Simulation summary

We ran DFT (r2SCAN) on Ir₆FeCr [P-6m2] and found that its E_form is -0.1 eV atom⁻¹. When Sn₃Ba₂Ge₂ [C2/m] is calculated with DFT (r2SCAN), the E_form is -0.5 eV atom⁻¹. When Ca2TiVO6 [P21/m] is calculated with r²SCAN+U, the E_form is -3.2 eV atom⁻¹. When Sm2Pt3Ge5 [Ibam] is calculated with DFT (r2SCAN), the E_form is -0.9 eV atom⁻¹.